Compound; Case; Functional; Remark; Shortest Al–Ni bond length [Å]; Longest Al–Ni bond length [Å]; d_min(Al–Al) [Å]; Longest Al-Al bond distance [Å]; Al(surface)-Mg(adsorbate) bond distance [Å]
bare NiAl(110); "surface Al atom (bonded to 6 Ni and 4 Al, and to Mg of the adsorbate; 0.1 Å below the adsorbate-free surface's top heavy atom) beside adsorbed MgCp2 (with a ligand detached from its metal), coverage 1.08 per nm²"; r²SCAN+rVV10; partly dissociated, with a bond stretched by over 18%; 2.44; 2.51; 2.82; 2.92; 2.93